Calculated properties

| Compound | Functional | Nearest-neighbour B_ads–Mo_surf distance [Å] | Nearest-neighbour H_ads–Mo_surf distance [Å] | Nearest-neighbour F_ads–Mo_surf distance [Å] | Longest B-H bond length in the adsorbate [Å] | Intra-adsorbate B–F bond length [Å] |
|---|---|---|---|---|---|---|
| BH2F_ads on molybdenum (110) | rev-vdW-DF2 | 2.30 | 1.91 | 2.50 | 1.31 | 1.41 |